Calculated properties

Formula; Symmetry; Theory; Remark; Result
TiSb2Rh9; P-3m1; PET-OMAD-S (machine-learned potential); -; "elastic stiffness c44 92.40 GPa; Voigt-Reuss-Hill Poisson ratio ν_VRH 0.280; longitudinal sound velocity vl (polycrystalline) 5.507 km s⁻¹; polycrystalline shear wave velocity 3.042 km s⁻¹; θD^el 413.7 K"
Ca2OS; R-3m; MACE-MPA-0 (machine-learned potential); -; "elastic stiffness c44 54.76 GPa; Voigt-Reuss-Hill Poisson ratio ν_VRH 0.255; longitudinal sound velocity vl (polycrystalline) 6.949 km s⁻¹; polycrystalline shear wave velocity 3.987 km s⁻¹; θD^el 500.4 K"
LuAuO2; P63/mmc; SevenNet-l3i5 (machine-learned potential); -; "elastic stiffness c44 11.52 GPa; Voigt-Reuss-Hill Poisson ratio ν_VRH 0.392"
VCr3S6; R-3; PBEsol; not the ground state; "elastic stiffness c44 65.71 GPa; maximum phonon frequency at Γ (simulation cell) 366.1 cm⁻¹; largest local magnetic moment (spin contribution) 2.656 μ_B; Voigt-Reuss-Hill Poisson ratio ν_VRH 0.212; longitudinal sound velocity vl (polycrystalline) 6.127 km s⁻¹; polycrystalline shear wave velocity 3.706 km s⁻¹"
La2Cr2O3Te2; I4/mmm; PET-OMat-S (machine-learned potential); not the ground state; "elastic stiffness c44 8.49 GPa; Voigt-Reuss-Hill Poisson ratio ν_VRH 0.357; longitudinal sound velocity vl (polycrystalline) 4.001 km s⁻¹; polycrystalline shear wave velocity 1.889 km s⁻¹; θD^el 230.7 K"
RhIrAl2; Fm-3m; LDA; -; "elastic stiffness c44 131.4 GPa; Voigt-Reuss-Hill Poisson ratio ν_VRH 0.315; longitudinal sound velocity vl (polycrystalline) 5.833 km s⁻¹; polycrystalline shear wave velocity 3.030 km s⁻¹; θD^el 428.7 K"
Ba2NiCuAs2; P-6m2; PET-OMat-S (machine-learned potential); -; "elastic stiffness c44 27.36 GPa; Voigt-Reuss-Hill Poisson ratio ν_VRH 0.275; longitudinal sound velocity vl (polycrystalline) 3.952 km s⁻¹; polycrystalline shear wave velocity 2.201 km s⁻¹; θD^el 249.5 K"
Ca2Rh3Li; R-3m; PET-OMat-S (machine-learned potential); -; "elastic stiffness c44 21.98 GPa; Voigt-Reuss-Hill Poisson ratio ν_VRH 0.337; longitudinal sound velocity vl (polycrystalline) 4.506 km s⁻¹; polycrystalline shear wave velocity 2.234 km s⁻¹; θD^el 283.9 K"
NaFeI4; I-4; MACE-MPA-0 (machine-learned potential); "not the ground state; doubtful: it relaxed to a cell whose proportions differ from the given one's by over 8%"; "elastic stiffness c44 3.61 GPa; Voigt-Reuss-Hill Poisson ratio ν_VRH 0.277; longitudinal sound velocity vl (polycrystalline) 1.645 km s⁻¹; polycrystalline shear wave velocity 0.914 km s⁻¹; θD^el 83.42 K"
Lu4N3; I4/mmm; SevenNet-0 (machine-learned potential); -; "elastic stiffness c44 65.97 GPa; Voigt-Reuss-Hill Poisson ratio ν_VRH 0.284; longitudinal sound velocity vl (polycrystalline) 4.691 km s⁻¹; polycrystalline shear wave velocity 2.575 km s⁻¹; θD^el 342.0 K"
LiScAuAl; F-43m; PBEsol; -; "elastic stiffness c44 90.40 GPa; Voigt-Reuss-Hill Poisson ratio ν_VRH 0.240; longitudinal sound velocity vl (polycrystalline) 5.078 km s⁻¹; polycrystalline shear wave velocity 2.972 km s⁻¹; θD^el 388.3 K"
SrCaAu2Al2; P-3m1; SevenNet-0 (machine-learned potential); -; "elastic stiffness c44 15.88 GPa; Voigt-Reuss-Hill Poisson ratio ν_VRH 0.342; longitudinal sound velocity vl (polycrystalline) 3.211 km s⁻¹; polycrystalline shear wave velocity 1.575 km s⁻¹; θD^el 181.9 K"
CdRhNiHg; F-43m; PBEsol; -; "elastic stiffness c44 85.27 GPa; Voigt-Reuss-Hill Poisson ratio ν_VRH 0.363; longitudinal sound velocity vl (polycrystalline) 4.153 km s⁻¹; polycrystalline shear wave velocity 1.924 km s⁻¹; θD^el 259.1 K"
Rb2K2BeAs2; R-3m; PBE0; -; "elastic stiffness c44 2.50 GPa; Voigt-Reuss-Hill Poisson ratio ν_VRH 0.338; longitudinal sound velocity vl (polycrystalline) 3.007 km s⁻¹; polycrystalline shear wave velocity 1.488 km s⁻¹; θD^el 149.4 K"
AuPd5As; P4/mmm; SevenNet-0 (machine-learned potential); -; "elastic stiffness c44 36.48 GPa; Voigt-Reuss-Hill Poisson ratio ν_VRH 0.392; longitudinal sound velocity vl (polycrystalline) 3.986 km s⁻¹; polycrystalline shear wave velocity 1.679 km s⁻¹; θD^el 221.9 K"
MgYCu2; Fm-3m; PBEsol; -; "elastic stiffness c44 25.23 GPa; Voigt-Reuss-Hill Poisson ratio ν_VRH 0.355; longitudinal sound velocity vl (polycrystalline) 4.431 km s⁻¹; polycrystalline shear wave velocity 2.100 km s⁻¹; θD^el 270.2 K"